Simulation summary

When trigonal ordered Ge0.5Si0.5P (#156) is calculated with HSE06, the calculated smallest direct gap is 1.704 eV.